Calculated properties

DFT-PBEsol gives the (11-20) surface of wurtzite CuCl (P63mc) (5.6 Å film) a surface formation energy of 0.00 J/m^2.

DFT-PBEsol predicts that the (110) surface plane of CoCu$_{2}$ (No. 139) (slab thickness = 5.2 Å) has a DOS within ~0.2 eV of E$_{F}$ of 0.970 states/eV per atom, a spin polarization P close to the Fermi level of -68.06 % and a maximum atom-resolved spin moment of 1.768 Bohr magnetons.

AM05 predicts that phosphorus substituting for selenium in LaCuOSe (lanthanum copper oxyselenide) (No. 129) (substitution level 1/8) (remark: doubtful: it includes the strain energy of another functional's geometry) has a substitution energy E$_{sub}$ of 0.96 eV.

DFT-PBEsol gives the (100) surface of SrAgSeF (P4/nmm) (8.4 Å film) a CBM depth below vacuum of 3.03 eV.

PBE+D3(BJ) gives InAl$_{3}$O$_{6}$ (No. 8) an effective mass of electrons of 0.33 m0.

DFT-PBE gives Sn$_{2}$SSe (No. 11) a calculated minimum direct band gap of 0.831 eV.

PBE+D3 predicts that a neutral In vacancy in InGa3Se4 (P3m1) (32-atom cell, from the pure elements) (remark: doubtful: it includes the strain energy of another functional's geometry) has a formation energy of 2.94 eV.

MACE-MPA-0 (machine-learned potential) gives FeCoSi$_{4}$ (No. 166) a lowest optical-branch frequency at the BZ center (negative for an imaginary mode) of 91.90 cm^-1.

PET-OMat-S (machine-learned potential) gives a neutral vacant ruthenium site in C54 RuAl$_{2}$ (supercell size: 24 atoms, chemical potential limit: Al-rich) a formation energy of 1.03 eV.

revPBE predicts that Ag$_{2}$PdP$_{2}$O$_{7}$ (No. 15) (remark: doubtful: it includes the strain energy of another functional's geometry) has an E$_{f}$ of -1.25 eV atom⁻¹.

LDA (VWN) gives FePtNi (No. 156) a DOS within ~0.4 eV of E$_{F}$ of 1.022 states/eV per atom, a spin polarization P close to the Fermi level of -42.98 % and a maximum atom-resolved spin moment of 2.725 Bohr magnetons.

PBE0@PBE predicts that a sheet of MgSn$_{3}$O$_{4}$ (No. 107) (number of layers: 1) (remark: doubtful) has an ionisation energy of 6.35 eV.